First-principles data

When WSi2 (P6/mmm, hexagonal) is calculated with LDA (remark: doubtful: it includes the strain energy of another functional's geometry), the energy relative to the MoSi2-type phase is 703.8 meV per atom.